We ran DFT (r2SCAN) on HfNiP (space group P-6m2) (-2.4% biaxial strain in the (0001) plane) and found that its density of states within about 0.2 eV of the Fermi level is 0.479 states/eV per atom, its mean Fermi velocity is 4.778 10⁵ m/s, its energy relative to the unstrained cell is 22.93 meV/atom and its mean in-plane stress, positive in tension is -11.51 GPa.
We ran DFT (r2SCAN) on K2NiF4-type Ca$_{2}$SiO$_{4}$ (space group I4/mmm) (applied [001]–[100] shear of +3%) and found that its computed band gap is 4.91 eV.
When AgBrCl (space group P21/m) (-1% uniaxial strain along [010]) is calculated with GFN1-xTB (tight binding) (remark: doubtful: it relaxed to a cell whose proportions differ from the given one's by over 8%; without LO-TO splitting), the highest zone-center phonon frequency is 212 cm-1.
When IrRh$_{7}$ (space group Fm$\bar{3}$m) is calculated with DFT (PBEsol), the density of states within about 0.2 eV of the Fermi level is 1.282 states/eV per atom, the shear modulus (Hill average) is 183.3 GPa, the Young's modulus (Hill average) is 458.8 GPa, the elastic constant C11 is 489.1 GPa, the elastic constant C12 is 217.4 GPa and the elastic constant C44 is 224.0 GPa.
We ran DFT (PBEsol) on CrPd$_{4}$Au (space group Pmmm) and found that its net magnetic moment is 0.44 μB/atom.
When Cs2K2OIBr (space group I4mm) is calculated with MACE-MPA-0 (machine-learned potential), the shear modulus (Hill average) is 4.28 GPa, the Young's modulus (Hill average) is 11.38 GPa, the elastic constant C11 is 24.73 GPa, the elastic constant C12 is 9.07 GPa, the elastic constant C13 is 4.12 GPa and the elastic constant C33 is 18.76 GPa.
When YSF (space group Pnma) (-1% (001) biaxial strain) is calculated with DFT (r2SCAN) (remark: without LO-TO splitting), the highest zone-center phonon frequency is 470 cm-1.
We ran DFT-LDA on CaGa$_{2}$Se$_{2}$Te$_{2}$ (space group C2) and found that its volume is 27.1 Å³/atom.
We ran PET-OMAD-S (machine-learned potential) on Ti$_{2}$GaGe$_{3}$ (space group Amm2) (+2.4% (001) biaxial strain) and found that its volume is 16.0 Å³/atom.
When Y$_{4}$ZnGe$_{3}$ (space group P4/mmm) is calculated with PET-OMat-S (machine-learned potential), the bulk modulus is 66 GPa.
When ZnGeAs$_{2}$ (space group P$\bar{4}$m2) is calculated with PET-MAD-S 1.6 (machine-learned potential), the energy relative to the I-42d structure is 17.42 meV/atom.
When YLuV$_{2}$Se$_{8}$ (space group I$\bar{4}$) (under biaxial strain of +1.5% in the (001) plane, other dimensions fixed) is calculated with hybrid DFT (HSE06), the computed smallest direct gap is 0.910 eV.